Task: estimate the GFN1-xTB (tight binding) result for MoWSe₄ (space group #187) (remark: doubtful: it relaxed to a cell whose proportions differ from the given one's by over 8%).
Answer: harmonic mean of the directional hole effective masses 0.674 mₑ

Task: estimate the DFT (PBE) result for SnPbSe₂ (space group #166).
Answer: a 4.342 Å, lattice parameter c 21.29 Å, density 6.936 g/cc and mean distance to the closest neighbouring atom 3.055 Å

Task: estimate the DFT (PBE) result for antifluorite Na₂Se (ε = +2% along [001], all other strain components zero).
Answer: static dielectric constant 7.6

Experimentally, unstrained SnO2 (rutile, P42/mnm) has a highest zone-centre phonon of 782 cm⁻¹ (single crystal, B2g).
Task: estimate the DFT-LDA result for rutile SnO₂ (+1.5% [001] uniaxial strain) (remark: without LO-TO splitting).
Answer: highest optical phonon frequency at Γ 746 cm-1

Task: estimate the DFT (PBEsol) result for RuTi₂Sr₃O₉ (space group #123).
Answer: net spin moment 0.04 μ_B/atom

Task: estimate the PBE+D3(BJ) result for CuSnO₂ (space group #99).
Answer: D(E) averaged from about 0.2 eV below to about 0.2 eV above E_F 0.387 states/eV per atom and Fermi velocity averaged over the Fermi surface 3.529 10⁵ m/s

Task: estimate the DFT-LDA result for ZnHgSTe (space group #160) (under an applied pressure of 8 GPa).
Answer: average volume per atom 23.2 Å³ per atom

Q: What does r2SCAN meta-GGA give for Al₅Ti₃ (space group #47) (+1% [100] uniaxial strain)?
A: The D(E) averaged from about 0.2 eV below to about 0.2 eV above E_F is 0.533 states/eV per atom.